Relaxed structures from a DFT study of an adatom of F on free-standing monolayer MoS2 (2H) under 2% biaxial compression

They can include metastable forms and reference structures, such as a clean host or a free molecule. Learned potentials proposed many of the starting structures, and made any amorphous part.

A slab (FMo36S72, charge -1), relaxed in rev-vdW-DF2:
109
Lattice="18.6397 0 0 -9.3199 16.1425 0 0 0 19" pbc="T T F"
S 0 1.792 7.043
S 3.102 1.797 7.036
S 6.211 1.792 7.042
S 9.32 1.791 7.043
S 12.428 1.793 7.041
S 15.538 1.798 7.036
S -1.551 4.485 7.046
S 1.551 4.485 7.046
S 4.657 4.486 7.043
S 7.765 4.484 7.043
S 10.874 4.485 7.043
S 13.982 4.486 7.043
S -3.105 7.176 7.048
S 0 7.176 7.049
S 3.104 7.176 7.047
S 6.21 7.176 7.043
S 9.319 7.176 7.042
S 12.429 7.176 7.044
S -4.659 9.867 7.048
S -1.553 9.865 7.05
S 1.552 9.865 7.05
S 4.658 9.867 7.047
S 7.761 9.867 7.036
S 10.878 9.867 7.037
S -6.216 12.556 7.045
S -3.108 12.552 7.048
S 0 12.553 7.048
S 3.107 12.553 7.047
S 6.215 12.556 7.044
S 9.32 12.564 7.037
S -7.774 15.241 7.037
S -4.66 15.239 7.037
S -1.553 15.242 7.044
S 1.553 15.242 7.044
S 4.659 15.239 7.037
S 7.774 15.241 7.036
Mo -1.551 2.689 8.632
Mo 1.552 2.688 8.632
Mo 4.657 2.689 8.628
Mo 7.765 2.689 8.631
Mo 10.874 2.689 8.631
Mo 13.983 2.69 8.628
Mo -3.105 5.381 8.635
Mo 0 5.382 8.637
Mo 3.105 5.381 8.635
Mo 6.212 5.382 8.632
Mo 9.32 5.382 8.631
Mo 12.428 5.382 8.632
Mo -4.66 8.072 8.636
Mo -1.553 8.072 8.639
Mo 1.552 8.072 8.639
Mo 4.659 8.072 8.635
Mo 7.765 8.074 8.629
Mo 10.873 8.074 8.629
Mo -6.215 10.764 8.633
Mo -3.106 10.761 8.638
Mo 0 10.761 8.64
Mo 3.106 10.761 8.638
Mo 6.214 10.764 8.633
Mo 9.319 10.769 8.615
Mo -4.663 13.451 8.634
Mo -1.555 13.45 8.636
Mo 1.554 13.45 8.636
Mo 4.662 13.451 8.633
Mo 7.774 13.457 8.637
Mo 10.864 13.457 8.638
Mo -6.22 16.139 8.615
Mo -3.109 16.14 8.629
Mo 0 16.14 8.633
Mo 3.109 16.14 8.628
Mo 6.22 16.139 8.614
Mo 9.319 16.134 8.636
S 0 1.785 10.224
S 3.101 1.782 10.216
S 6.209 1.791 10.218
S 9.32 1.793 10.22
S 12.431 1.791 10.217
S 15.539 1.782 10.216
S -1.553 4.48 10.224
S 1.553 4.48 10.224
S 4.659 4.48 10.221
S 7.766 4.484 10.22
S 10.873 4.484 10.22
S 13.981 4.48 10.221
S -3.108 7.173 10.226
S 0 7.174 10.228
S 3.108 7.173 10.226
S 6.216 7.177 10.222
S 9.319 7.179 10.218
S 12.423 7.177 10.222
S -4.664 9.867 10.225
S -1.554 9.865 10.229
S 1.554 9.865 10.229
S 4.663 9.867 10.224
S 7.774 9.875 10.217
S 10.864 9.875 10.217
S -6.222 12.559 10.225
S -3.111 12.557 10.225
S 0 12.557 10.227
S 3.111 12.557 10.225
S 6.221 12.559 10.225
S 9.319 12.569 10.237
S -7.779 15.24 10.235
S -4.674 15.247 10.217
S -1.557 15.246 10.222
S 1.557 15.246 10.222
S 4.673 15.247 10.216
S 7.777 15.239 10.234
F 9.332 14.351 11.964
